Calculated properties

r2SCAN ΔSCF on r2SCAN+rVV10 geometries gives a C atom (in C2H5; bonded to 2 H and C, and to Ga of the surface) of reacted AlEt3 (split into C4H10Al (on O) and C2H5 (on Ga)) on a-InGaZnO4 functionalized with OH at 6.9 groups/nm² (areal coverage of 0.86 per square nanometer) (remark: not checked against measurements; one small patch, and a learned potential made the glass; the surface is metastable, as it has a lower form; other products may be lower) a C 1s BE shift from C bound to 2 H, C and Al in gas-phase TEAl of -0.51 eV, an initial-state part of the C 1s shift (relative to C bonded to 2 H, C and Al in gaseous AlEt3) of 0.90 eV and a final-state (screening) part of the C 1s shift (relative to C bonded to 2 H, C and Al in gaseous AlEt3) of -1.41 eV. PBE0-D3(BJ) predicts that gaseous Sc(mmp)3 (mmp: 1-methoxy-2-methyl-2-propoxo) has a shortest Sc-O bond length (center to ligand) of 1.963 Å, a longest Sc-O bond length, centre to ligand of 2.392 Å, a q_IAO of the central Sc of 1.38 e and a q(Sc) of the central atom from Bader analysis of 2.13 e.